Computed values

When the (112̄0) facet of CHf₃N₂Zr (#160) (4.8-Å-thick slab) is calculated with r2SCAN, the mean distance to the nearest neighbour is 2.120 Å, the distance between the film's outermost nuclei is 3.215 Å and the shortest distance between two atoms is 1.992 Å. When the (111) facet of In₂Mg₆N (#225) (15.3-Å-thick slab) is calculated with r2SCAN, the mean distance to the nearest neighbour is 2.369 Å, the distance between the film's outermost nuclei is 13.33 Å and the shortest distance between two atoms is 2.151 Å. We ran PBEsol on the (110) facet of AgNiPt₄ (#123) (5.8-Å-thick slab) and found that its mean distance to the nearest neighbour is 2.631 Å, its distance between the film's outermost nuclei is 4.153 Å and its shortest distance between two atoms is 2.510 Å. When the (100) facet of Ga₂MgSrZn (#119) (4.4-Å-thick slab) is calculated with r2SCAN, the mean distance to the nearest neighbour is 2.680 Å, the distance between the film's outermost nuclei is 3.666 Å and the shortest distance between two atoms is 2.487 Å. We ran r2SCAN on the (010) surface of CuIn2Se3Cl (Cm) (6.1 Å film) and found that its mean distance to the nearest neighbour is 2.467 Å, its distance between the film's outermost nuclei is 5.038 Å and its shortest distance between two atoms is 2.365 Å. When the (110) surface of BaGeP2 (I-42d) (15.2 Å film) is calculated with HSE06, the mean distance to the nearest neighbour is 2.510 Å, the distance between the film's outermost nuclei is 13.92 Å and the shortest distance between two atoms is 2.168 Å. We ran r²SCAN+rVV10 on a sheet of lithium fluorosulfonate (LiSO₃F) (#12) (1L nanosheet) and found that its mean distance to the nearest neighbour is 1.536 Å, its height between the outermost atoms is 5.879 Å, its lattice constant a is 7.374 Å and its lattice constant b is 8.349 Å. When the (100) facet of AuNi₂Zn (#119) (7.5-Å-thick slab) is calculated with PBEsol, the mean distance to the nearest neighbour is 2.513 Å, the distance between the film's outermost nuclei is 5.762 Å and the shortest distance between two atoms is 2.464 Å. We ran r2SCAN on the (110) facet of Al₂CrMn (#99) (4.1-Å-thick slab) (remark: doubtful) and found that its mean distance to the nearest neighbour is 2.499 Å, its distance between the film's outermost nuclei is 2.961 Å and its shortest distance between two atoms is 2.450 Å. We ran r2SCAN on the (100) surface of TiW3N4 (Imm2) (5.7 Å film) and found that its mean distance to the nearest neighbour is 2.061 Å, its distance between the film's outermost nuclei is 4.176 Å and its shortest distance between two atoms is 2.000 Å. When the (10-10) surface of Ca3PdAl3Ge2 (P-62m) (12.0 Å film) is calculated with r2SCAN, the mean distance to the nearest neighbour is 2.765 Å, the distance between the film's outermost nuclei is 11.20 Å and the shortest distance between two atoms is 2.651 Å. When the (101) facet of AuCu₄ (#139) (10.7-Å-thick slab) is calculated with r2SCAN, the mean distance to the nearest neighbour is 2.496 Å, the distance between the film's outermost nuclei is 9.686 Å and the shortest distance between two atoms is 2.402 Å. We ran r2SCAN on the (10-10) surface of Zr3O (R-3c) (6.5 Å film) and found that its mean distance to the nearest neighbour is 2.190 Å, its distance between the film's outermost nuclei is 4.759 Å and its shortest distance between two atoms is 2.078 Å. When the (100) facet of As₂CaCo₂ (#129) (8.1-Å-thick slab) is calculated with PBEsol, the mean distance to the nearest neighbour is 2.402 Å, the distance between the film's outermost nuclei is 6.636 Å and the shortest distance between two atoms is 2.230 Å. We ran r2SCAN on the (100) facet of Ga₃Rh (#136) (16.2-Å-thick slab) and found that its mean distance to the nearest neighbour is 2.436 Å, its distance between the film's outermost nuclei is 14.95 Å and its shortest distance between two atoms is 2.362 Å. We ran HSE06 on the (0001) surface of hexagonal LaBr3 (P63/m) (11.1 Å film) and found that its mean distance to the nearest neighbour is 3.017 Å, its distance between the film's outermost nuclei is 9.483 Å and its shortest distance between two atoms is 2.924 Å. We ran r2SCAN on the (110) facet of BaSiSr (#216) (13.6-Å-thick slab) and found that its mean distance to the nearest neighbour is 3.291 Å, its distance between the film's outermost nuclei is 11.34 Å and its shortest distance between two atoms is 3.151 Å. We ran PBEsol on the (110) surface of Ta5Fe (P4/mmm) (6.7 Å film) and found that its mean distance to the nearest neighbour is 2.658 Å, its distance between the film's outermost nuclei is 4.569 Å and its shortest distance between two atoms is 2.449 Å. We ran r2SCAN on the (111) facet of Ag₂BPd₆ (#225) (13.9-Å-thick slab) and found that its mean distance to the nearest neighbour is 2.237 Å, its distance between the film's outermost nuclei is 11.70 Å and its shortest distance between two atoms is 2.054 Å. When the (010) surface of Ca2LaIr (Pnma) (4.8 Å film) is calculated with r2SCAN, the mean distance to the nearest neighbour is 2.836 Å, the distance between the film's outermost nuclei is 3.400 Å and the shortest distance between two atoms is 2.723 Å. We ran r²SCAN+D3(BJ) on a sheet of HfPtSe₆Sn (#146) (2 monolayers) and found that its mean distance to the nearest neighbour is 2.567 Å, its height between the outermost atoms is 9.237 Å and its mean spacing of the layers is 6.199 Å. When a (11-20) film of KScSe₂ (about 14 Å thick, orientation given in the ordered crystal's axes, with rubidium in place of the outermost potassium) is calculated with PBEsol, the mean distance to the nearest neighbour is 2.765 Å, the height between the outermost atoms is 13.13 Å and the distance from a replaced site to the nearest atom of the rest of the film is 3.300 Å. We ran r2SCAN on the (001) facet of NbPRu (#62) (10.7-Å-thick slab) and found that its mean distance to the nearest neighbour is 2.427 Å, its distance between the film's outermost nuclei is 9.312 Å and its shortest distance between two atoms is 2.301 Å. When the (010) facet of Al₂HfIr (#63) (14.3-Å-thick slab) is calculated with r2SCAN, the mean distance to the nearest neighbour is 2.552 Å, the distance between the film's outermost nuclei is 12.23 Å and the shortest distance between two atoms is 2.472 Å. When the (110) facet of AgCl₆Fr₂Sc (#225) (11.0-Å-thick slab) is calculated with HSE06, the mean distance to the nearest neighbour is 2.746 Å, the distance between the film's outermost nuclei is 10.91 Å and the shortest distance between two atoms is 2.376 Å. We ran HSE06+D3 on a sheet of ZrS3 (P21/m) (1 layer) and found that its mean distance to the nearest neighbour is 2.322 Å, its height between the outermost atoms is 5.884 Å, its lattice constant a is 3.620 Å and its lattice constant b is 5.131 Å. When the (10-11) surface of BaAl2Ti2O8 (P-3) (8.2 Å film) is calculated with HSE06, the mean distance to the nearest neighbour is 1.790 Å, the distance between the film's outermost nuclei is 7.198 Å and the shortest distance between two atoms is 1.668 Å. When the (110) facet of Ca₃In₃Sn₂ (#63) (8.7-Å-thick slab) is calculated with r2SCAN, the mean distance to the nearest neighbour is 3.079 Å, the distance between the film's outermost nuclei is 8.000 Å and the shortest distance between two atoms is 2.910 Å. We ran r2SCAN on the (100) facet of Au₂S₄SnSr (#23) (16.2-Å-thick slab) and found that its mean distance to the nearest neighbour is 2.402 Å, its distance between the film's outermost nuclei is 16.62 Å and its shortest distance between two atoms is 2.258 Å. We ran PBEsol on the (100) facet of AlAu₈ (#12) (17.6-Å-thick slab) and found that its mean distance to the nearest neighbour is 2.773 Å, its distance between the film's outermost nuclei is 15.93 Å and its shortest distance between two atoms is 2.647 Å. When the (110) facet of Cu₂Se₄SnTl₂ (#42) (16.0-Å-thick slab) is calculated with HSE06, the mean distance to the nearest neighbour is 2.601 Å, the distance between the film's outermost nuclei is 15.36 Å and the shortest distance between two atoms is 2.380 Å. We ran r2SCAN on the (112̄0) facet of CGe₉ (#160) (3.9-Å-thick slab) and found that its mean distance to the nearest neighbour is 2.258 Å, its distance between the film's outermost nuclei is 2.819 Å and its shortest distance between two atoms is 1.899 Å.